According to MACE-MPA-0 (machine-learned potential), ZrWMo2 [No. 225] has a formation energy of -0.01 eV per atom.

At the PET-OMat-S (machine-learned potential) level, ordered Ga0.25Al0.75As0.25P0.5Sb0.25 [No. 8] shows a compression modulus of 66 GPa.

At the DFT (r2SCAN) level, Ti3Si [I4/mmm] shows a density of 4.563 g cm⁻³, a mean nearest-neighbor separation of 2.715 Å, a cell length a of 3.840 Å, a unit-cell edge length c of 8.477 Å and a Si-site bond length averaged over the 12 nearest neighbours of 2.811 Å.

At the PBEsol+DMFT level, ZnRh2In [No. 225] shows a maximum dynamically screened moment of a d shell in the paramagnetic state of 0.038 Bohr magnetons, an instantaneous d-shell moment (maximum over sites) of 1.113 Bohr magnetons and a quasi-particle mass in units of the bare band mass of 1.145.

According to hybrid DFT (HSE06), AgHg2AlTe4 [No. 121] (pressure: 3 GPa) has a theoretical Eg^dir of 1.122 eV.

At the DFT (PBEsol) level, NaLiIn2Te4 [I-4] shows a theoretical VBM–CBM gap of 1.38 eV.

According to PET-OMat-S+D3(BJ) (machine-learned potential), ordered In0.25Ga0.75Te0.75Se0.25 [No. 156] has a shear modulus (VRH average) of 16.63 GPa, a Hill-averaged Young's modulus of 41.70 GPa, an elastic tensor component C11 of 68.42 GPa, an elastic tensor component C12 of 20.77 GPa, an elastic tensor component C13 of 10.91 GPa and an elastic tensor component C33 of 42.02 GPa.

At the r2SCAN+rVV10 level, ScMn2Si2 [I4/mmm] shows a magnetization M of 0.88 μ_B/atom.